HfTi3Ta4Ge4 in I4mm | DFT-LDA (remark: doubtful: it includes the strain energy of another functional's geometry) | energy of mixing ΔE_mix (reference states: HfTaGe and TiTaGe, both in space group P4/nmm): 7.842 meV/atom